Calculations on cadmium incorporated on the palladium sublattice (site 1 of 2) in D022 NbPd3 (1 in 27) with PET-MAD-S 1.6 (machine-learned potential) yield a substitution energy E_sub of 0.80 eV. Calculations on Bi substituting for Sb (next to 1 Au, 2 Pd and 1 Sb) in Pd3AuSb8 in R-3 (1 in 16) with HSE yield a substitution energy E_sub of 0.28 eV. With HSE, we obtain for sulfur incorporated on the oxygen sublattice in Sc9In3O2 in P-3m1 (1 in 4) a substitution energy E_sub of 2.51 eV. Calculations on cadmium incorporated on the aluminum sublattice in Pt2Al in Pnma (1 in 8) with r2SCAN+rVV10 (remark: doubtful: it includes the strain energy of another functional's geometry) yield a substitution energy E_sub of 2.19 eV. Calculations on indium incorporated on the gallium sublattice in GaAl5 in P-3m1 (1 in 4) with MACE-MPA-0 (machine-learned potential) yield a substitution energy E_sub of 0.53 eV. Calculations on manganese incorporated on the tantalum sublattice in Cu3Au-type TaIr3 (1 in 8) with MS-B86bl (remark: doubtful: it includes the strain energy of another functional's geometry) yield a substitution energy E_sub of 2.17 eV. With GGA-PBEsol, we obtain for barium incorporated on the rubidium sublattice in Rb2NaHgF6 in I4/m (1 in 6) a substitution energy E_sub of -5.37 eV. With GGA-PBEsol, we obtain for magnesium incorporated on the zinc sublattice (4-fold site) in ThZn4 in I4/mmm (1 in 20) a substitution energy E_sub of 0.47 eV. With PET-OMat-S (machine-learned potential), we obtain for manganese incorporated on the cobalt sublattice in Co2B in I4/mcm (1 in 16) a substitution energy E_sub of -0.16 eV. With r2SCAN+SOC, we obtain for zinc incorporated on the aluminum sublattice (12-fold site) in Ti2Co3Al3 in P4mm (1 in 12) a substitution energy E_sub of 0.41 eV. Calculations on Hf substituting for La in LaScGa2 in P4/mmm (1 in 8) with r2SCAN+SOC yield a substitution energy E_sub of 1.55 eV. Calculations on O substituting for S in SiSSe in P-1 (1 in 12) with LDA (remark: doubtful: it includes the strain energy of another functional's geometry) yield a substitution energy E_sub of -2.45 eV. Calculations on indium incorporated on the tin sublattice (site 2 of 2) in ordered Sn0.6Ge0.4Se2 in P-3m1 (1 in 9) with HSE (remark: doubtful: it includes the strain energy of another functional's geometry) yield a substitution energy E_sub of 0.79 eV. Calculations on silicon incorporated on the gallium sublattice (site 3 of 3) in La2IrPt3Ga4 in C222 (1 in 12) with HSE yield a substitution energy E_sub of -0.81 eV. Calculations on calcium incorporated on the molybdenum sublattice in gamma-MoC (1 in 18) with GGA-PBEsol yield a substitution energy E_sub of 5.24 eV. With r²SCAN, we obtain for iron incorporated on the ruthenium sublattice (site 3 of 3) in Ru5NiAl6 in P4/mmm (1 in 20) a substitution energy E_sub of 0.95 eV. Calculations on Bi substituting for Si (4-fold site) in Sr2Pd4ZnSi3 in P-4m2 (1 in 12) with HSE yield a substitution energy E_sub of -0.07 eV. Calculations on aluminum incorporated on the beryllium sublattice in SrBeF4 in P2_1/c (1 in 8) with r²SCAN yield a substitution energy E_sub of 2.70 eV. Calculations on ruthenium incorporated on the zinc sublattice (site 3 of 3) in α-Zn3P2 in P4_2/nmc (1 in 24) with vdW-DF2 (remark: doubtful: it includes the strain energy of another functional's geometry) yield a substitution energy E_sub of 1.64 eV. Calculations on lutetium incorporated on the zirconium sublattice in rock salt ZrN (1 in 27) with HSE yield a substitution energy E_sub of 0.00 eV. With GGA-PBEsol, we obtain for In substituting for Pt in Li2PtH6 in Fm-3m (1 in 8) a substitution energy E_sub of 5.85 eV. With r2SCAN+rVV10, we obtain for cobalt incorporated on the zirconium sublattice in ZrTe5 in Cmcm (1 in 6) (remark: doubtful) a substitution energy E_sub of 4.70 eV. Calculations on S substituting for Cl in K4HClBr2 in P2/m (1 in 4) with r²SCAN yield a substitution energy E_sub of 3.37 eV. With LDA, we obtain for mercury incorporated on the gallium sublattice (site 1 of 2) in Ga3Al4As7 in I-4m2 (1 in 6) (remark: doubtful: it includes the strain energy of another functional's geometry) a substitution energy E_sub of 1.48 eV.